First-principles data

tetragonal Pb4 S5 Sn1 (I4/m, tetragonal), (1 0 0) surface, 13.9 Å film by HSE06 hybrid DFT → average distance from each atom to its closest neighbor 2.742 Å, slab thickness between the outermost nuclei 12.89 Å, shortest interatomic distance d_min 2.606 Å
WGeAs (C2/m), (100) surface, 12.0 Å film by HSE06 hybrid DFT → work function 4.93 eV
tetragonal In1 Pd2 Si1 Sr1 (P4/nmm, tetragonal) by DFT (PBEsol) → DOS near EF (about ±0.2 eV) 0.561 states/eV per atom
monoclinic Ge1 Sn1 (Cm, monoclinic), Ge_Sn^{×} (next to 3 Ge and 1 Sn), 36-atom cell by r2SCAN meta-GGA → DOS near EF (about ±0.4 eV) 0.076 states/eV per atom
tetragonal Ag2 Be1 Se4 Sn1 (I-42m, tetragonal) by DFT (PBEsol) → enthalpy of formation -0.31 eV per atom
PbCl2-type europium(II) chloride, (0 1 0) surface, 6.6 Å film by HSE03 → E_vac − E_CBM 2.52 eV
Nb3W6Ta2Mo (Immm) by HSE06 hybrid DFT → DOS near EF (about ±0.4 eV) 0.511 states/eV per atom, E_mix (ref. NbW2Mo and NbW2Ta, both Immm) -4.646 meV/atom
RbInPo (Cmcm), (001) surface, 13.8 Å film by HSE06 hybrid DFT → computed E_gap 0.66 eV
Mg1 P1 Se3, Bi_Se in a sheet, 1 in 24 by DFT-LDA (remark: doubtful) → E_vac − E_CBM 5.20 eV
tetragonal Ge2 La1 Rh1 Zn1 (I-4m2, tetragonal), (1 0 0) surface, 4.2 Å film by r2SCAN meta-GGA → average distance from each atom to its closest neighbor 2.537 Å, slab thickness between the outermost nuclei 3.114 Å, shortest interatomic distance d_min 2.421 Å
antifluorite Mg2Ge (Fm-3m), (111) surface, 3.7 Å film by r2SCAN meta-GGA → surface energy per unit area 0.70 J/m2
BeCu2I4 (I-42m), neutral Be vacancy, 35-atom cell, from the pure elements by r2SCAN meta-GGA → ΔEf 1.83 eV